Calculated properties

An O atom (bonded to 2 Ga and 1 Zn; 2.74 Å from the defect) at an O vacancy (charge 0; the missing O was bonded to 1 In and 2 Ga; nearest metals In at 1.4 Å, Ga at 2.0 Å, Ga at 2.5 Å, Zn at 3.5 Å and Ga at 3.5 Å) in amorphous In-Ga-Zn-O (In:Ga:Zn = 2:3:1) was studied in HSE06 on r²SCAN geometries (remark: such values missed their lab check; a learned potential made the glass), where its quadrupole coupling C_Q of ¹⁷O equals 4.76 MHz.
Within PBE0-D3(BJ)//ωB97X-D3(BJ), the reaction SiFCl2(g) → SiFCl(g) + Cl(g) (remark: not checked against measurements) is found to have a bond dissociation energy at 0 K of 2.91 eV.
HfSi (Pnma) was studied in DFT-PBEsol (remark: not checked against measurements), where its Schottky defect formation energy per formula unit (defects far apart) equals 4.69 eV, its antisite pair formation energy (defects far apart) equals 8.11 eV, its Hf Frenkel pair formation energy (defects far apart) equals 11.42 eV and its Si Frenkel pair formation energy (defects far apart) equals 6.88 eV.
Within rev-vdW-DF2//r²SCAN+rVV10, the reaction [C4H12NSi]* + Mo(NMe2)4 → NMe2* + [C4H12NSi]Mo(NMe2)3* (Mo(NMe2)4 = tetrakis(dimethylamido)molybdenum) at a full inhibitor layer of bis(dimethylamino)dimethylsilane (bound by SiMe2(NMe2)2 → SiC4H12N* + C2H6N*; 1.1 per nm²), less one molecule per cell, on bare TiN(100) (1.78 nm² cell) (remark: not checked against measurements; from a constrained structure, not a true saddle) is found to have a transition-state energy (relative to the separated reactants) of 3.18 eV and an activation barrier (from the adsorbed state) of 5.74 eV.
Within harmonic transition-state theory on optB88-vdW//rev-vdW-DF2, the conversion of Al(CH3CH(CH2)CH3)Cl2(ad) to Al(CH3CH(CH2)CH3)Cl(ad) + Cl(ad) on the mixed Al/Sc termination of Al3Sc(111) (remark: the same calculation in rev-vdW-DF2 missed its lab check on barriers) is found to have a log10 of the forward rate constant in s⁻¹ (200 °C) of 12.0, a log10 of the forward rate constant in s⁻¹ (300 °C) of 12.1, a log10 of the forward rate constant in s⁻¹ (400 °C) of 12.1, a log10 of the backward rate constant in s⁻¹ (300 °C, per site at unit coverages) of 10.4 and a log10 of the reaction probability per collision from the gas (300 °C) of 0.0.
the (101) surface of m-phase (P21/c) ZrO2 (with water at a chemical potential of -1.5 eV from a free molecule's energy at 0 K, lowest termination found) was studied in r²SCAN+rVV10 (remark: not checked against measurements), where its surface energy equals 1.94 J/m² and its water coverage equals 0 H2O per nm².
Within r²SCAN+rVV10, cobalt acetylacetonate, Co(acac)2, on clean Cu(111) (non-dissociative adsorption, θ = 0.67 nm⁻²) is found to have a net Bader charge on the adsorbate of -0.22 e, a work function change on adsorption of -1.23 eV and a magnitude of the adsorbate's Hirshfeld spin moment of 0.60 μB.
Within DFT-r2SCAN, Zr–Si vacancy pair in ZrSi2 (Cmcm) (remark: this method missed its lab check on diffusion in compounds; a lower path may exist) is found to have a migration barrier (along a) of 2.31 eV, an activation energy of diffusion, formation plus migration (along a, stoichiometric crystal at 300 °C) of 4.73 eV, a migration barrier (along c) of 2.28 eV and an activation energy of diffusion, formation plus migration (along c, stoichiometric crystal at 300 °C) of 4.70 eV.